Simulation summary

With r2SCAN, we obtain for an O atom (bonded to 2 In and 1 Zn; 3.05 Å from the defect) at an O vacancy holding two H (charge 0; as two H on metals; the missing O was bonded to 1 In and 3 Zn; nearest metals Zn at 1.9 Å, Zn at 2.1 Å, Zn at 2.3 Å, In at 2.6 Å and Zn at 3.1 Å) in a-InGaZnO (In:Ga:Zn = 1:1:4) (remark: not checked against measurements; a learned potential made the glass; with the core hole its sign may differ) an initial-state ΔBE(O 1s) vs. the O mean in the defect-free film of -0.04 eV and a defect-induced initial-state shift in the O 1s binding energy of the same atom of -0.08 eV. Calculations on SiH4 adsorbed on the amorphous Ta2O5 surface carrying 4.7 OH per square nanometre (coverage 0.79 per nm², intact) with r2SCAN+rVV10 (remark: one small patch, and a learned potential made the glass; the surface is metastable, as it has a lower form) yield a shortest H(adsorbate)-Ta(surface) bond length of 2.60 angstrom and a largest change in d(Si–H) from the free to the adsorbed molecule of 0.013 angstrom. With PW6B95-D3(BJ)//ωB97X-D3(BJ), we obtain for the metathesis reaction MoO2Br2 + SiCl4 → MoO2BrCl + SiBrCl3 in the gas phase (remark: not checked against measurements) a reaction enthalpy ΔHr (298 K) of 12.2 kJ mol⁻¹. With ωB97M-V//ωB97X-D3(BJ), we obtain for SnCl2⁺ formation from gas-phase SnFCl2 (e⁻ + SnFCl2 → SnCl2⁺ + F + 2e⁻) (remark: not checked against measurements) a 0 K thermochemical threshold energy of 12.82 eV. With transition-state theory on r2SCAN+rVV10, we obtain for one H2O molecule in SiO2 (amorphous, densified) (at one cell's bottleneck, in a ring of 10 Si and 10 O atoms, centred 1.91 Å from the nearest atom of the undisturbed glass, closest contact H to O 1.69 Å) (remark: not checked against measurements; the glass is a bond-switching model; may hold only below about 10^5 Pa; uncertain by an order of magnitude or more; a real film may be far more permeable) a log10 of that cell's dilute-gas permeability in mol/(m s Pa) at 25 °C of -26.1. With r2SCAN, we obtain for cleavage fracture on a (111) plane decorated with Ta_Cu substitutional defects in copper (Cu) in Fm-3m (4.52 Ta per nm² or 1 per 4 primitive cells of the plane, neutral cell, cut between atomic planes 2.06 Å apart) (remark: not checked against measurements) a relaxed cleavage energy (sum over both faces) of 3.20 J/m2. With HSE06 on r2SCAN geometries, we obtain for ZnO (P63mc) with Sb on 2.08% of the Zn sites (8.8×10²⁰ cm⁻³) (periodic array of neutral dopants, at the undoped r2SCAN lattice, site symmetry 3m, no spin-orbit coupling) (remark: this method missed its lab check; another form is close in energy, and other methods may prefer it) an EF relative to the VB edge of 3.493 eV, a blue shift of the absorption edge of 1.104 eV, a m*e,opt of 0.457 m_0 and an unscreened plasma energy ħω_p of 1.63 eV. With optB88-vdW//rev-vdW-DF2, we obtain for the (310) surface of CuAl2 in I4/mcm (outer planes as cut: Al/Al/Cu2/Al at depths of 0.0/0.1/0.4/0.6 Å, axes: 6.0 × 6.0 × 4.9 Å) (remark: not checked against measurements) a γ_surf of 1.27 J/m2.